| Formula | Case | Theory | Remark | Initial-state O 1s binding-energy shift (relative to its element's mean in the defect-free film) [eV] | Initial-state O 1s binding-energy shift (relative to the same atom without the defect) [eV] |
|---|---|---|---|---|---|
| non-crystalline In-Ga oxide of metal composition In:Ga = 2:1 | O atom (bonded to 2 In and 1 Ga; 1.59 Å from the defect) at an O vacancy holding two H (charge +2; as one H on metal and a hydroxyl; the missing O was bonded to 4 In; nearest metals In at 2.1 Å, In at 2.2 Å, In at 2.3 Å, In at 2.6 Å and In at 3.6 Å) | DFT (r2SCAN) | not checked against measurements; a learned potential made the glass; without the cell's charged background, about 0.2 eV higher per unit of positive charge; with the core hole its sign may differ | -0.15 | 0.43 |